Compound & System & Method & Remark & Result \\
\hline
layered hexagonal (held flat) AlN with Zn on 12.5% of the cation sites and Sn on 12.5% of the cation sites & stress-free, one quasi-random Al36Zn6Sn6N48 cell & r2SCAN+rVV10 & - & CN_eff(Al) 4.3; mean bond length around Al 1.941 Å; CN_eff(Sn) 4.6; mean bond length around Sn 2.077 Å; CN_eff(Zn) 4.4; mean bond length around Zn 2.073 Å \\
OH-terminated m-ZrO2(-111) (4.5 bridging OH nm⁻²) & C atom (bonded to 3 H and C) of intact adsorbed RuCpEt(CO)2, coverage 0.75 per nm² & r2SCAN ΔSCF on r2SCAN+rVV10 geometries & not checked against measurements & core-level C 1s binding-energy shift (relative to C bonded to 3 H and C in gaseous RuCpEt(CO)2) -0.29 eV; initial-state part of the C 1s shift (relative to C bonded to 3 H and C in gaseous RuCpEt(CO)2) 0.50 eV; final-state (screening) part of the C 1s shift (relative to C bonded to 3 H and C in gaseous RuCpEt(CO)2) -0.79 eV \\
anatase TiO2 with 1 Y for Ti and 1 Sb for Ti in 16 formula units & lowest arrangement found, stress-free, space group C2, the ideal anatase cell's axes a ≤ b & DFT (LDA) & the same calculation in PBEsol on the r2SCAN+rVV10 structure missed its lab check & optical dielectric constant along the a axis 6.38; optical dielectric constant along the b axis 6.38; cc component of the high-frequency dielectric tensor ε∞ 5.81 \\
bare (111)-oriented Ir & band of the umbrella of CH3 bonded to Si (2 modes per cell) at the reacting site after the step SiMe3* → SiMe2* + Me* (earlier: SiMe3(NMe2) dissociates at its bond to NMe2), 1.0 nm² cell & r2SCAN+rVV10 & not checked against measurements; the product may have lower forms & IR band intensity per simulation cell (electric field along the surface normal) 7.7 km/mol \\